| Compound | Space group | System | Theory | Remark | Result |
|---|---|---|---|---|---|
| gaseous RuF2(NH2)⁺ | - | cation of: amidodifluororuthenium | ωB97M-V//ωB97X-D3(BJ) | - | ground-state 2S + 1 value 3 |
| Si-terminated TiSi(210) (lattice constants b < c < a) with adsorbed SiClI | - | - | RPBE//rev-vdW-DF2 | the same calculation in rev-vdW-DF2 missed its lab check | formation energy relative to HCl(g), SiH4(g), HI(g) and H2(g) -1.72 eV |
| Cu segregant at the O-terminated Mo(110)/SiO2(0001) coincidence interface (SiO2 as α-quartz) | - | one solute per 1.19 nm² of interface, lattice-matched at 17:6 surface cells with a 4.7° twist, mismatch strain of -0.9% and -4.3% taken up by SiO2 | DFT (PBEsol) | the same calculation in r2SCAN missed its lab check; an idealized interface, with no sites tried inside the SiO2; the partner has distorted; the conductor would break within itself first; the fracture surfaces are metastable; the bare oxygen-rich face may have a lower form | change in ideal work of separation per segregant atom, Rice-Wang thermodynamic model, segregant on the Mo fracture surface (negative if embrittling) -0.99 eV |
| amorphous phase of In-Ga-Zn-O with 1:1:2 cation stoichiometry | - | Zn atom (neighbours O at 1.92, 1.93 and 2.04 Å; H at 1.70 Å; nearest metal Zn at 2.94 Å; 1.7 Å from the defect) at an O vacancy holding two H (charge 0; as two H on metals; the missing O was bonded to 2 In and 2 Zn; nearest metals Zn at 2.1 Å, Zn at 2.2 Å, In at 2.2 Å, In at 2.5 Å and Zn at 3.5 Å) | DFT (r2SCAN) | such values missed their lab check; a learned potential made the glass | ⁶⁷Zn quadrupolar coupling constant C_Q 14.5 MHz; EFG tensor asymmetry 0.57 |
| bare Ru(0001) slab | - | reaction Ru(dmpd)2 → C14H21Ru* + H* (by C-H scission; Ru(dmpd)2 = bis(2,4-dimethylpentadienyl)ruthenium) at a full inhibitor layer of acetylacetone (enol) (bound by Hacac → C5H7O2* + ½ H2; 2.5 per nm²), less one molecule per cell,, in-plane cell area 1.57 nm², pressure of the gas 10 Pa | transition-state theory on r²SCAN+rVV10 | not checked against measurements; assumes that the H is carried off; with estimated vibrations | log10 of the net rate per site in s⁻¹ at 150 °C, ignoring competing reactions 3.9; log10 of the net rate per site in s⁻¹ at 250 °C, ignoring competing reactions 2.8; log10 of the net rate per site in s⁻¹ at 350 °C, ignoring competing reactions 2.0 |
| gas-phase reaction MoOF4 + Si(OOH)(OSiH3)3 → Mo(OOSi(OSiH3)3)(OH)F4 | - | second reactant: a molecular model of a hydroperoxide; surface modeled: silica | ωB97X-D3(BJ) | - | reaction entropy change ΔS at 298 K and a pressure of 1 bar -198.7 J/(mol K); zero-point energy correction to the reaction enthalpy 3.9 kJ mol⁻¹ |
| bare Mo(110) | - | C atom (bonded to H and 2 C, and to 2 Mo of the surface) of intact adsorbed CoCp2, coverage 0.89 per nm² | r²SCAN on r²SCAN+rVV10 geometries | partly dissociated, with a bond stretched by over 18% | ground-state Bader charge of C -0.36 e; Bader charge of C with the core hole (hole charge included) -1.18 e; increase in the adsorbate's Bader electron population with the core hole (an overestimate of the charge transfer) 0.83 |
| aqueous oxidation of the Si-Si bond of Si(SiH3)(OH)2-SiH3 (a cluster model of silicon) by H2O2 with F⁻ | - | 3 additional explicit water molecules, 1 M preassociated etchant, stepwise oxidation | r²SCAN-D4/SMD//B3LYP-D4 | this method missed its lab check | Gibbs free energy of the reactant complex relative to the separated reactants at 25 °C 2.0 kJ mol⁻¹; Gibbs energy of the addition intermediate at 25 °C measured from the isolated reactants 44.5 kJ mol⁻¹; relative Gibbs energy of TS2 at 25 °C (forming Si–O, breaking Si–Si and O–O, 2 H transfers, separated reactants = 0) 20.6 kJ mol⁻¹; ΔG of the product complex vs. separated reactants (25 °C) -536.4 kJ mol⁻¹ |
| one Cs atom on unsupported monolayer h-BN with a di-vacancy defect | - | adsorption minimum, periodically repeated 70-atom sheet | HSE06+rVV10 on r²SCAN+rVV10 geometries | - | highest occupied eigenvalue aligned to the electrostatic vacuum potential on the atom's side -5.15 eV; lowest unoccupied eigenvalue aligned to the electrostatic vacuum potential on the atom's side -2.31 eV |
| zinc-blende aluminum phosphide | - | As on the Al site, neutral, defect concentration 1 × 10²⁰ cm⁻³ | PBEsol (partly with r²SCAN force constants) + T-matrix and Boltzmann transport | the same calculation in r2SCAN missed its lab check; from a small supercell, whose images affect the defect strongly | defect contribution to the mean phonon scattering rate at 1 THz 1.3 ns⁻¹; defect contribution to the mean phonon scattering rate at 1.5 THz 9.5 ns⁻¹; defect contribution to the mean phonon scattering rate at 2 THz 77 ns⁻¹; defect contribution to the mean phonon scattering rate at 3 THz 180 ns⁻¹; defect contribution to the mean phonon scattering rate at 4 THz 81 ns⁻¹; defect contribution to the mean phonon scattering rate at 6 THz 54 ns⁻¹ |
| rutile GeO2 | P42/mnm | Ag on Ge's site, in its lowest form at each charge | DFT (r2SCAN) | the supercell may bias an open shell's anisotropy; not checked against measurements | lowest principal value of the elastic dipole tensor for q = -1, E_F = E_VBM (positive = expansive) 10.6 eV; middle principal elastic dipole moment at charge -1, Fermi level at VBM (sign convention: positive expands the crystal) 17.8 eV; elastic dipole tensor, max. principal value (q = -1, E_F at VBM, > 0 for expansion) 21.1 eV |
| aqueous conversion of [MnF3(H2O)3]⁻ (distorted octahedral, sextet) to [MnF3(H2O)2]⁻ (trigonal bipyramidal, sextet) | - | balancing H2O in the liquid state | LC-ωPBE-D3(BJ)/SMD//B3LYP-D4 with no outer waters | not checked against measurements | ΔG°(25 °C) -20.1 kJ mol⁻¹ |